InGaZnO₄ in the amorphous state, O atom (bonded to 2 In and 2 Zn; 2.07 Å from the defect) at interstitial H (charge -1; as a hydroxyl; nearest metals Ga at 2.4 Å, Ga at 2.6 Å, Zn at 2.9 Å, In at 2.9 Å and Zn at 3.0 Å) by HSE06 on r²SCAN geometries (remark: such values missed their lab check; a learned potential made the glass; it may ionize in a larger cell; metals trap two of the electrons, and in HSE06 such forms are almost never as stable as charge +1; includes a lasting rearrangement of the glass) → quadrupole coupling C_Q of ¹⁷O 2.28 MHz